Calculated properties

Crystal; Symmetry; Functional; Remark; net magnetization [μB/atom]
monoclinic SrI2; P2_1/c, no. 14; vdW-DF3-opt2; -; 0.00
rhombohedral LiScSe2; R-3m, no. 166; GGA-PBE; -; 0.00
Fe2Mo3O12; R32; r²SCAN+U; -; 0.00
triclinic BaIn2GeS6; P1, no. 1; r²SCAN+rVV10; -; 0.00
triclinic TiVF6; P-1, no. 2; r²SCAN+U; -; 0.38
tetragonal Ba2MnV2O7; P-42_1m, no. 113; r²SCAN; the magnetic order is undecided; 0.00
tetragonal DyCuAs2; P4/nmm, no. 129; GGA-PBE; 4f moments left out; 0.00
orthorhombic RbTlPtO2; Imm2, no. 44; HSE; -; 0.00
orthorhombic BaAu2SnS5; C222_1, no. 20; r²SCAN; -; 0.00
orthorhombic SrMgAl; Imm2, no. 44; r²SCAN; -; 0.00
tetragonal BaCo2S4; I4/m, no. 87; r²SCAN; -; 0.29
BiTeCl; P63mc; r²SCAN+D4; -; 0.00
orthorhombic Li4CuNCl2; Immm, no. 71; HSE; -; 0.00
I-Cu2WSe4; -; optB86b-vdW; -; 0.00
orthorhombic ZrNiBe; Pnma, no. 62; r²SCAN; -; 0.00
trigonal UTa2C2; P-3m1, no. 164; r²SCAN; -; 0.08
cubic Pr4As3; I-43d, no. 220; r²SCAN; 4f moments left out; 0.00
cubic NeCs2SiF6; Fm-3m, no. 225; r²SCAN0; -; 0.00
tetragonal Hf4RuOs3; I4/mmm, no. 139; r²SCAN; -; 0.00
CsLaTiO4; P4/nmm; GGA-PBE; -; 0.00
orthorhombic YAgSn2Se4; Cmmm, no. 65; r²SCAN; -; 0.00
MnAlSb2O6; P-1; r²SCAN+rVV10; -; 0.00
monoclinic CeCoC2; Cc, no. 9; r²SCAN; the magnetic order is undecided; 0.00
monoclinic Mg2NiFeO4; Cc, no. 9; PBE+U; -; 0.25